Q: What does PET-OMAD-S (machine-learned potential) give for ordered MgZr₀.₅Ti₀.₅ (P4mm)?
A: The energy of formation is 0.03 eV per atom.

Task: estimate the vdW-DF3-opt1 result for a (311) slab of NbRh₃ (Pm3̄m) (7.0 Å film).
Answer: density of states within about 0.2 eV of the Fermi level 1.079 states/eV per atom

Task: estimate the r2SCAN+SOC result for Hf_Sc in ScCu₆Si₂ (P4/mmm) (1 in 4) (remark: doubtful: it includes the strain energy of another functional's geometry).
Answer: substitution energy 0.41 eV

Task: estimate the PBEsol+SOC result for the (110) surface of ZrNbMn2 (P4/mmm) (4.3 Å film).
Answer: density of states within about 0.2 eV of the Fermi level 1.332 states/eV per atom, largest spin moment on one atom 1.863 μB and largest orbital moment on one atom, in size 0.014 μB

Task: estimate the r2SCAN result for Y₈O₃N₃ (C222).
Answer: volume 16.6 Å³ per atom

Q: What does r2SCAN+SOC give for the (100) surface of Rh2AsBi (P21/c) (7.6 Å film)?
A: The surface energy is 0.57 J/m².

Q: What does r2SCAN give for V_Al× (next to 1 Ag, 2 Al, 3 Cu and 6 Ti) in Ti₄AgCu₃Al₄ (Amm2) (36-atom cell, from the pure elements)?
A: The defect formation energy is 2.58 eV.

Q: What does r2SCAN give for Pd2Au2Zn (Fmmm)?
A: The lattice constant a is 4.152 Å, the lattice constant b is 4.159 Å, the lattice constant c is 18.00 Å, the density is 14.36 g/cm³, the mean distance to the nearest neighbour is 2.691 Å and the mean distance from Au to its 12 nearest neighbours is 2.894 Å.

Q: What does PBEsol give for a (010) slab of VW₂GeSi₅ (Fmm2) (20.4 Å film)?
A: The surface energy is 2.59 J/m².

Task: estimate the MACE-MPA-0+D3(BJ) (machine-learned potential) result for AgGaP₂Se₆ (C2).
Answer: bulk modulus 37 GPa

Task: estimate the r2SCAN result for a film, in (100) orientation, of CaPd₄In₂ (about 8 Å thick (on the ordered crystal's own axes), with Ga for the outermost In) (remark: doubtful).
Answer: density of states within about 0.2 eV of the Fermi level 0.461 states/eV per atom

Q: What does HSE06 give for Si substituting for C in Ta2AlC MAX phase (P63/mmc) (1 in 8)?
A: The density of states within about 0.4 eV of the Fermi level is 0.275 states/eV per atom.

Task: estimate the r2SCAN result for a (100) slab of Co₄Ni₅ (I4/mmm) (7.4 Å film).
Answer: surface energy 2.56 J/m²

Task: estimate the PBEsol result for a (101̄0) slab of Fe₂Mo (P6₃/mmc) (8.0 Å film).
Answer: density of states within about 0.2 eV of the Fermi level 1.483 states/eV per atom, spin polarisation near the Fermi level -10.79 % and largest spin moment on one atom 2.416 μB

Q: What does PBEsol give for Ca₅CoO₆ (C2/m)?
A: The largest spin moment on one atom is 2.545 μB.

Q: What does r2SCAN give for the (110) surface of Zr4VCN4 (I4mm) (4.5 Å film)?
A: The work function is 2.69 eV.

Q: What does HSE06 give for La₂Au₄CuGa₃ (P4̄m2)?
A: The density of states within about 0.4 eV of the Fermi level is 0.452 states/eV per atom.

Task: estimate the r2SCAN result for KBiTe₂ (R3̄m).
Answer: lattice constant a 4.564 Å, lattice constant c 24.77 Å, density 5.611 g/cm³, mean distance to the nearest neighbour 3.262 Å and shortest distance between two atoms 3.169 Å

Task: estimate the HSE06 result for Ti₂Ni₃Si₄ (Cmce).
Answer: density of states within about 0.4 eV of the Fermi level 0.319 states/eV per atom

Task: estimate the r2SCAN-L result for TaWC (P3̄m1) (remark: doubtful: it includes the strain energy of another functional's geometry).
Answer: energy of formation -0.32 eV per atom

Task: estimate the r2SCAN result for P_Sn in rock-salt tin selenide (Fm3̄m) (1 in 16).
Answer: lattice constant a 6.052 Å, mean distance from the doped site to its 6 nearest neighbours 2.976 Å and change in volume per atom 1.450 %

Task: estimate the r2SCAN result for a (110) slab of NiFe (I4₁/amd) (9.9 Å film).
Answer: work function 4.07 eV

Task: estimate the r2SCAN0 result for Rb5Co2O4 (P-1).
Answer: calculated gap between filled and empty levels 3.330 eV and largest spin moment on one atom 2.526 μB

Task: estimate the r2SCAN+SOC result for RuPt₃ (P4/mmm) (remark: doubtful).
Answer: density of states within about 0.2 eV of the Fermi level 1.087 states/eV per atom

Task: estimate the PBEsol result for Y_In× in Y₆RhIn₂ (P6̄2m) (27-atom cell, from the pure elements).
Answer: defect formation energy 1.33 eV

Q: What does HSE06 give for the (10-11) surface of PtAg2 (P-3m1) (4.6 Å film)?
A: The calculated band gap is 0.00 eV.

Task: estimate the HSE06+D3 result for an ultrathin sheet of HfSn₂PtSe₈ (Cm) (1 layer).
Answer: calculated band gap 1.59 eV

Q: What does r2SCAN+D3(BJ)-ATM give for Na₉TaV₂Te₁₂ (P3m1)?
A: The mean electron mass is 0.58 electron masses.

Task: estimate the r2SCAN result for the (010) surface of Pb2Cd2S3Te (Cm) (10.2 Å film).
Answer: ionization potential 5.05 eV

Task: estimate the r2SCAN-L result for Hf substituting for Y (6-fold site) in Y5In3 (C2/c) (1 in 20) (remark: doubtful: the average over energy may be far from the value at the Fermi level itself, and can even change the other way).
Answer: density of states within about 0.4 eV of the Fermi level 0.925 states/eV per atom

Task: estimate the PET-MAD-S 1.6 (machine-learned potential) result for Zn_Te× (site 3 of 3) in ordered ZnS₀.₂₅Te₀.₇₅ (R3m) (32-atom cell, from the pure elements).
Answer: defect formation energy 3.53 eV

Task: estimate the r2SCAN result for Zrᵢ× in Ca₂ZrPd₉ (P4/mmm) (24-atom cell).
Answer: largest shift of a host atom 1.042 Å